First-principles data

amorphous SiO₂ slab bearing 4.1 OH per square nanometer of surface, band of the rock of CH3 bonded to Si (mixed with the torsion of OH bonded to Si; the 2nd highest in wavenumber of 3 such; one mode per cell) at the reacting site after the step O-H* + SiMe3(OMe) → O-SiMe2(OMe)* + CH4, 1.5 nm² cell | rev-vdW-DF2 (remark: not checked against measurements; one small patch, and a learned potential made the glass; the product may have lower forms) | infrared intensity (per cell, field normal to the surface): 8.2 km/mol
otherwise H-covered Si(110), band of the twist of BH2 bonded to two Ge (mixed with the wag of H bonded to B and Ge; one mode per cell) at the reacting site after the step B2H6(g) → BH3* + BH3(g) (at two bonded surface atoms (bare Ge and bare Ge)), 1.3 nm² cell | r²SCAN+rVV10 (remark: not checked against measurements; the product may have lower forms) | infrared intensity (per cell, field normal to the surface): 0.6 km/mol